Calculations on a Zn atom (with a share of the trapped electrons; neighbours O at 1.94, 2.04 and 2.19 Å; nearest metal Ga at 2.47 Å; 3.65 Å from the defect) at interstitial H (charge -1; as a hydroxyl; nearest metals Zn at 2.5 Å, Ga at 2.5 Å, Zn at 2.6 Å, Zn at 2.7 Å and Zn at 3.0 Å) in amorphous GaZnO_x (Ga/Zn = 1/2) with DFT-r2SCAN (remark: a learned potential made the glass; metals trap two of the electrons, and in HSE06 such forms are almost never as stable as charge +1; includes a lasting rearrangement of the glass) yield a gain of s electrons in the atom's sphere (relative to the same atom without the defect) of 0.05.
Calculations on an In atom (with a share of the trapped electrons; neighbours O at 2.14, 2.17, 2.24 and 2.24 Å; nearest metal In at 3.09 Å; 1.69 Å from the defect) at an O vacancy (charge 0; the missing O was bonded to 4 In; nearest metals In at 1.7 Å, In at 2.0 Å, In at 2.3 Å, In at 2.7 Å and In at 3.4 Å) in am-In2O3 with DFT-r2SCAN (remark: a learned potential made the glass) yield a gain of s electrons in the atom's sphere (relative to the same atom without the defect) of 0.11.
With DFT-r2SCAN, we obtain for a Zn atom (with a share of the trapped electrons; neighbours O at 1.95, 1.99 and 1.99 Å; nearest metal Zn at 2.38 Å; 2.07 Å from the defect) at an O vacancy (charge 0; the missing O was bonded to 5 Zn; nearest metals Zn at 1.9 Å, Zn at 2.0 Å, Zn at 2.1 Å, Zn at 2.4 Å and Zn at 2.6 Å) in amorphous GaZnO_x (Ga/Zn = 1/5) (remark: a learned potential made the glass) a gain of s electrons in the atom's sphere (relative to the same atom without the defect) of 0.06.
With DFT-r2SCAN, we obtain for a Ga atom (with a share of the trapped electrons; neighbours O at 1.88, 1.88, 2.08 and 2.14 Å; nearest metal In at 2.71 Å; 1.79 Å from the defect) at an O vacancy with one H 2.3 Å away (charge -1; as H on metal; the missing O was bonded to 3 In and 1 Ga; the metals nearest to the vacant site are Ga at 1.8 Å, In at 2.1 Å, In at 2.3 Å, In at 2.7 Å and Zn at 3.0 Å) in a-In–Ga–Zn–O with cation ratio In:Ga:Zn = 3:1:2 (remark: a learned potential made the glass; the structure isn't a minimum in HSE06; it may ionize in a larger cell; metals trap two of the electrons, and in HSE06 such forms are almost never as stable as charge +1) a gain of s electrons in the atom's sphere (relative to the same atom without the defect) of 0.08.
Calculations on an In atom (with a share of the trapped electrons; neighbours O at 2.20, 2.20, 2.26, 2.27 and 2.42 Å; nearest metal In at 2.84 Å; 3.72 Å from the defect) at interstitial H (charge -1; as a hydroxyl; nearest metals In at 2.5 Å, In at 2.6 Å, In at 2.7 Å, Ga at 2.8 Å and Ga at 3.1 Å) in amorphous InGaO_x (In/Ga = 2/1) with DFT-r2SCAN (remark: a learned potential made the glass; metals trap two of the electrons, and in HSE06 such forms are almost never as stable as charge +1; includes a lasting rearrangement of the glass) yield a gain of s electrons in the atom's sphere (relative to the same atom without the defect) of 0.11.
Calculations on a Zn atom (with a share of the trapped electrons; neighbours O at 1.90, 1.96 and 2.10 Å; nearest metal In at 2.61 Å; 3.37 Å from the defect) at interstitial H (charge -1; as a hydroxyl; nearest metals Ga at 2.2 Å, Ga at 2.7 Å, Ga at 2.7 Å, Ga at 2.8 Å and In at 3.0 Å) in a-In–Ga–Zn–O with cation ratio In:Ga:Zn = 1:4:1 with DFT-r2SCAN (remark: a learned potential made the glass; metals trap two of the electrons, and in HSE06 such forms are almost never as stable as charge +1; includes a lasting rearrangement of the glass) yield a gain of s electrons in the atom's sphere (relative to the same atom without the defect) of 0.08.
Calculations on an In atom (with a share of the trapped electrons; neighbours O at 2.07, 2.30 and 2.31 Å; nearest metal In at 2.80 Å; 1.41 Å from the defect) at an O vacancy with one H 3.0 Å away (charge -1; as H on metal; the missing O was bonded to 2 In and 1 Zn; the metals nearest to the vacant site are In at 1.4 Å, In at 2.4 Å, Zn at 2.6 Å, Ga at 3.1 Å and In at 3.7 Å) in low-density non-crystalline InGaZnO4 (mass density 4.75 g/cm³) with DFT-r2SCAN (remark: a learned potential made the glass; metals trap two of the electrons, and in HSE06 such forms are almost never as stable as charge +1) yield a gain of s electrons in the atom's sphere (relative to the same atom without the defect) of 0.20.
Calculations on an In atom (with a share of the trapped electrons; neighbours O at 2.15, 2.22, 2.25 and 2.49 Å; nearest metal Zn at 2.61 Å; 2.44 Å from the defect) at an O vacancy holding one H (charge -1; as H on metal; the missing O was bonded to 2 In and 2 Zn; nearest metals Zn at 1.8 Å, In at 2.3 Å, In at 2.4 Å, Zn at 2.7 Å and Zn at 3.6 Å) in amorphous InZnO_x (In/Zn = 1/5) with DFT-r2SCAN (remark: a learned potential made the glass; it may ionize in a larger cell; metals trap two of the electrons, and in HSE06 such forms are almost never as stable as charge +1) yield a gain of s electrons in the atom's sphere (relative to the same atom without the defect) of 0.19.